{"compound": "Cu₂Sb₂Sr", "space_group": "No. 129", "system": "geometry optimized at the r²SCAN level", "method": "r2SCAN+SOC + Boltzmann transport with a constant mean free path", "remark": "not checked against measurements", "Δρ⊥/ρ0 (orbital, averaged over three axes, Bλ = 100 T·nm) [%]": 3.3, "Δρ⊥/ρ0 (orbital, averaged over three axes, Bλ = 1000 T·nm) [%]": 120, "longitudinal orbital MR (three-axis average, field × mean free path = 100 T nm) [%]": 0.41, "longitudinal orbital MR (three-axis average, field × mean free path = 1000 T nm) [%]": 7.2}
{"compound": "BaSn", "space_group": "No. 63", "system": "geometry optimized at the r²SCAN level, axis convention c < a < b", "method": "HSE06 + Boltzmann transport with a constant mean free path", "remark": "not checked against measurements", "Δρ⊥/ρ0 (orbital, averaged over three axes, Bλ = 100 T·nm) [%]": 2.1, "Δρ⊥/ρ0 (orbital, averaged over three axes, Bλ = 1000 T·nm) [%]": 110, "longitudinal orbital MR (three-axis average, field × mean free path = 100 T nm) [%]": 0.28, "longitudinal orbital MR (three-axis average, field × mean free path = 1000 T nm) [%]": 5.2}
{"compound": "AuSbTl", "space_group": "No. 33", "system": "geometry optimized at the r²SCAN level, axis convention c < a < b", "method": "r2SCAN+SOC + Boltzmann transport with a constant mean free path", "remark": "not checked against measurements; without dispersion, so weakly bound layers or chains may lie too far apart", "Δρ⊥/ρ0 (orbital, averaged over three axes, Bλ = 100 T·nm) [%]": 4.0, "Δρ⊥/ρ0 (orbital, averaged over three axes, Bλ = 1000 T·nm) [%]": 110, "longitudinal orbital MR (three-axis average, field × mean free path = 100 T nm) [%]": 1.1, "longitudinal orbital MR (three-axis average, field × mean free path = 1000 T nm) [%]": 9.6}
{"compound": "LiSn", "space_group": "No. 10", "system": "structure optimized with r2SCAN, axes chosen so that c > a > b", "method": "PBEsol + Boltzmann transport with a constant mean free path", "remark": "not checked against measurements", "Δρ⊥/ρ0 (orbital, averaged over three axes, Bλ = 100 T·nm) [%]": 3.3, "Δρ⊥/ρ0 (orbital, averaged over three axes, Bλ = 1000 T·nm) [%]": 59, "longitudinal orbital MR (three-axis average, field × mean free path = 100 T nm) [%]": 1.6, "longitudinal orbital MR (three-axis average, field × mean free path = 1000 T nm) [%]": 31}
{"compound": "NiGe2", "space_group": "Cmce", "system": "r2SCAN structure, axes c < b < a", "method": "PBEsol + Boltzmann transport with a constant mean free path", "remark": "not checked against measurements", "Δρ⊥/ρ0 (orbital, averaged over three axes, Bλ = 100 T·nm) [%]": 2.4, "Δρ⊥/ρ0 (orbital, averaged over three axes, Bλ = 1000 T·nm) [%]": 59, "longitudinal orbital MR (three-axis average, field × mean free path = 100 T nm) [%]": 0.94, "longitudinal orbital MR (three-axis average, field × mean free path = 1000 T nm) [%]": 17}
{"compound": "Al₂LuNi", "space_group": "No. 63", "system": "r2SCAN-relaxed structure, a < c < b", "method": "r2SCAN + Boltzmann transport with a constant mean free path", "remark": "not checked against measurements", "Δρ⊥/ρ0 (orbital, averaged over three axes, Bλ = 100 T·nm) [%]": 0.97, "Δρ⊥/ρ0 (orbital, averaged over three axes, Bλ = 1000 T·nm) [%]": 24, "longitudinal orbital MR (three-axis average, field × mean free path = 100 T nm) [%]": 0.41, "longitudinal orbital MR (three-axis average, field × mean free path = 1000 T nm) [%]": 8.9}
{"compound": "FeB-type hafnium monosilicide", "space_group": "No. 62", "system": "structure optimized with r2SCAN, axes chosen so that a > c > b", "method": "r2SCAN + Boltzmann transport with a constant mean free path", "remark": "not checked against measurements", "Δρ⊥/ρ0 (orbital, averaged over three axes, Bλ = 100 T·nm) [%]": 4.4, "Δρ⊥/ρ0 (orbital, averaged over three axes, Bλ = 1000 T·nm) [%]": 130, "longitudinal orbital MR (three-axis average, field × mean free path = 100 T nm) [%]": 1.9, "longitudinal orbital MR (three-axis average, field × mean free path = 1000 T nm) [%]": 36}
{"compound": "CrB-type HfNi", "system": "r2SCAN-relaxed structure, a < c < b", "method": "r2SCAN+SOC + Boltzmann transport with a constant mean free path", "remark": "not checked against measurements", "Δρ⊥/ρ0 (orbital, averaged over three axes, Bλ = 100 T·nm) [%]": 0.95, "Δρ⊥/ρ0 (orbital, averaged over three axes, Bλ = 1000 T·nm) [%]": 33, "longitudinal orbital MR (three-axis average, field × mean free path = 100 T nm) [%]": 0.52, "longitudinal orbital MR (three-axis average, field × mean free path = 1000 T nm) [%]": 17}
{"compound": "Pt5AlP", "space_group": "P4/mmm", "system": "r2SCAN structure", "method": "PBEsol + Boltzmann transport with a constant mean free path", "remark": "not checked against measurements", "Δρ⊥/ρ0 (orbital, averaged over three axes, Bλ = 100 T·nm) [%]": 1.5, "Δρ⊥/ρ0 (orbital, averaged over three axes, Bλ = 1000 T·nm) [%]": 47, "longitudinal orbital MR (three-axis average, field × mean free path = 100 T nm) [%]": 0.39, "longitudinal orbital MR (three-axis average, field × mean free path = 1000 T nm) [%]": 10}
{"compound": "CIY", "space_group": "No. 12", "system": "structure optimized with r2SCAN, axes chosen so that c > a > b", "method": "PBEsol + Boltzmann transport with a constant mean free path", "remark": "not checked against measurements; without dispersion, so weakly bound layers or chains may lie too far apart", "Δρ⊥/ρ0 (orbital, averaged over three axes, Bλ = 100 T·nm) [%]": 2.0, "Δρ⊥/ρ0 (orbital, averaged over three axes, Bλ = 1000 T·nm) [%]": 63, "longitudinal orbital MR (three-axis average, field × mean free path = 100 T nm) [%]": 1.5, "longitudinal orbital MR (three-axis average, field × mean free path = 1000 T nm) [%]": 30}
{"compound": "fcc calcium", "space_group": "No. 225", "system": "geometry optimized at the r²SCAN level", "method": "r2SCAN + Boltzmann transport with a constant mean free path", "remark": "not checked against measurements", "Δρ⊥/ρ0 (orbital, averaged over three axes, Bλ = 100 T·nm) [%]": 1.7, "Δρ⊥/ρ0 (orbital, averaged over three axes, Bλ = 1000 T·nm) [%]": 42, "longitudinal orbital MR (three-axis average, field × mean free path = 100 T nm) [%]": 1.5, "longitudinal orbital MR (three-axis average, field × mean free path = 1000 T nm) [%]": 33}
{"compound": "NbPbS₂", "space_group": "No. 194", "system": "geometry optimized at the r²SCAN level", "method": "PBEsol + Boltzmann transport with a constant mean free path", "remark": "not checked against measurements", "Δρ⊥/ρ0 (orbital, averaged over three axes, Bλ = 100 T·nm) [%]": 1.0, "Δρ⊥/ρ0 (orbital, averaged over three axes, Bλ = 1000 T·nm) [%]": 19, "longitudinal orbital MR (three-axis average, field × mean free path = 100 T nm) [%]": 0.51, "longitudinal orbital MR (three-axis average, field × mean free path = 1000 T nm) [%]": 5.3}